Calculated properties

[HSE06 hybrid DFT] Sc2CS (11-20) surface in P63/mmc, No. 194, 5.1 Å thick film: electron affinity = 3.11 eV